Computed values

Crystal; Case; Method; Remark; Result
first intermediate in the wet etching of silicon nitride by H2PO4⁻(aq), modeled as Si-N bond breaking in the Si(NH2)2F-NHSiH3 cluster; "3 further explicit waters, etchant at 1 mol/L, associative path; at this point: adduct"; B3LYP-D4/C-PCM; -; "Si–N(leaving group) distance 1.730 Å; Si-O bond length (entering group) 1.685 Å; angle of the new bond relative to the bond to the leaving group 116 degrees"
non-crystalline In-Zn oxide of metal composition In:Zn = 1:5; "Zn atom (neighbours O at 1.95, 1.96 and 2.00 Å; nearest metal Zn at 2.69 Å; 1.85 Å from the defect) at an O vacancy (charge +1; the missing O was bonded to 4 Zn; nearest metals Zn at 1.8 Å, Zn at 1.9 Å, Zn at 2.0 Å, Zn at 2.5 Å and Zn at 3.2 Å)"; LAK on r2SCAN geometries; "a learned potential made the glass; this form is never the stable one in HSE06"; "s contribution to the local spin moment in the PAW sphere 0.026 electrons; n_p↑ − n_p↓ within the atomic PAW sphere 0.034 electrons; on-site d spin population (PAW sphere) 0.009 electrons"